ordered Ge0.875Si0.125 (P2_1/m), neutral Si-site vacancy, 64-atom cell, Ge-rich; HSE06 (remark: doubtful: it includes the strain energy of another functional's geometry); defect formation enthalpy ΔHf: 3.2 eV
BaCaPt(001) (P4/nmm), 16.1 Å film; HSE06 (remark: doubtful: it includes the strain energy of another functional's geometry); γ_surf: 0.3 J/m2